Calculated properties

Compound; Symmetry; Case; Functional; Remark; Result
monoclinic TiNb2Al9; C2/m, monoclinic; neutral carbon in an interstitial position, calculated in a cell of 36 atoms; r²SCAN; -; density of states within about 0.4 eV of the Fermi level 0.206 states/eV per atom
orthorhombic TaRe; Cmmm, orthorhombic; hafnium substituting for tantalum, 1 of 16 replaced; r²SCAN; -; density of states within about 0.4 eV of the Fermi level 0.461 states/eV per atom
orthorhombic CoNi4Si10; Immm, orthorhombic; zinc substituting for nickel (site 2 of 2), 1 of 8 replaced; PW91; -; density of states within about 0.4 eV of the Fermi level 0.279 states/eV per atom
NiSbSe4; P2/m; neutral Sb interstitial, 24-atom cell; PBE; -; density of states within about 0.4 eV of the Fermi level 0.501 states/eV per atom
L11 CoPt; -; zinc substituting for cobalt, 25% Zn-doped; revPBE; -; "density of states within about 0.4 eV of the Fermi level 1.097 states/eV per atom; spin polarisation near the Fermi level -57.88 %; net spin moment of the cell 5.871 μB; largest spin moment on one atom 1.781 μB"
tetragonal MgTiCo6C2; P4/mmm, tetragonal; neutral titanium on the cobalt site (site 1 of 3), calculated in a cell of 40 atoms; r²SCAN; -; density of states within about 0.4 eV of the Fermi level 0.683 states/eV per atom
hexagonal TiNbW2S4Se4; P-6m2, hexagonal; -; GFN1-xTB (tight binding); -; density of states within about 0.4 eV of the Fermi level 0.595 states/eV per atom
monoclinic ordered Zr0.75Ti0.25Si; Pm, monoclinic; aluminum substituting for silicon (site 2 of 4), 1 of 16 replaced; r²SCAN; -; density of states within about 0.4 eV of the Fermi level 0.334 states/eV per atom
orthorhombic ordered PdSi0.5Ge0.5; Pmc21, orthorhombic; gallium substituting for silicon, 1 of 8 replaced; PBE; -; density of states within about 0.4 eV of the Fermi level 0.261 states/eV per atom
B1 InN; -; neutral vacant nitrogen site, calculated in a cell of 32 atoms; WC; -; density of states within about 0.4 eV of the Fermi level 0.085 states/eV per atom
NbWS4; P-6m2; -; LDA; doubtful; density of states within about 0.4 eV of the Fermi level 0.360 states/eV per atom
Ta2NbC3; P-3m1; neutral C vacancy (next to 3 Nb and 3 Ta), 24-atom cell; optB88-vdW; -; density of states within about 0.4 eV of the Fermi level 0.366 states/eV per atom
rhombohedral V2CoNiSi2; R3m, rhombohedral; -; PBEsol; doubtful; "density of states within about 0.4 eV of the Fermi level 0.723 states/eV per atom; spin polarisation near the Fermi level 42.10 %"
monoclinic SnNbVS6; Cm, monoclinic; neutral vacant sulfur site (next to 2 Nb and 1 Sn), calculated in a cell of 27 atoms; r²SCAN+D3(BJ); -; "density of states within about 0.4 eV of the Fermi level 0.303 states/eV per atom; spin polarisation near the Fermi level 23.25 %; net spin moment of the cell 4.984 μB; largest spin moment on one atom 1.325 μB"
orthorhombic ordered Sn0.25Ge0.75; Fmm2, orthorhombic; neutral tin on the germanium site (next to 2 Ge and 2 Sn), calculated in a cell of 32 atoms; PBEsol; -; density of states within about 0.4 eV of the Fermi level 0.113 states/eV per atom
geversite (PtSb2); -; lead substituting for antimony, 6.25% Pb-doped; rev-vdW-DF2; -; density of states within about 0.4 eV of the Fermi level 0.286 states/eV per atom
orthorhombic TiNbAl6; Cmmm, orthorhombic; tin substituting for aluminum (site 2 of 3), 16.7% Sn-doped; revPBE; -; density of states within about 0.4 eV of the Fermi level 0.284 states/eV per atom
Ta2VN3; P3; Ti substituting for Ta (site 2 of 4), 8.33% Ti; r²SCAN; -; density of states within about 0.4 eV of the Fermi level 0.151 states/eV per atom
α-SnO; P4/nmm; F substituting for O, 1 in 16; r²SCAN+rVV10; -; density of states within about 0.4 eV of the Fermi level 0.066 states/eV per atom
hexagonal Ni3Sn; -; neutral vacant nickel site, calculated in a cell of 24 atoms; PBE; -; density of states within about 0.4 eV of the Fermi level 0.828 states/eV per atom
D022 TiAl3; -; germanium substituting for aluminum (site 2 of 2), 1 of 27 replaced; PBEsol; -; density of states within about 0.4 eV of the Fermi level 0.410 states/eV per atom
rhombohedral La2Hf3CN4; R-3m, rhombohedral; oxygen substituting for nitrogen (site 2 of 2), 25% O-doped; PBE; -; density of states within about 0.4 eV of the Fermi level 0.255 states/eV per atom
rhombohedral CdSnAs2; R-3m, rhombohedral; -; r²SCAN; -; density of states within about 0.4 eV of the Fermi level 0.472 states/eV per atom
W3Ge2Si4; Fmm2; neutral Si vacancy (next to 5 Si and 5 W), 27-atom cell; PBE; -; density of states within about 0.4 eV of the Fermi level 0.333 states/eV per atom